DFT results

Si-site-doped SiGe (F-43m) with 7.3×10²⁰ Tl atoms per cm³ (3.12% of that sublattice), ordered alloy, periodic array of neutral dopants, at the undoped r2SCAN lattice, no spin-orbit coupling by r2SCAN meta-GGA (remark: not checked against measurements) → band velocity at EF normalised to the undoped value after correction for band folding by the dopant array 0.97, band-unfolding weight on the Fermi surface 71 %, Tl-derived fraction of the band at the Fermi level EF 8.2 %, replaced-atom character of the undoped band at the Fermi surface 1.3 %